First-principles data

PtPd5Ag4 [P4/mmm, #123]
functional: DFT (r2SCAN)
average DOS within approximately ±0.4 eV of the Fermi level: 0.761 states/eV per atom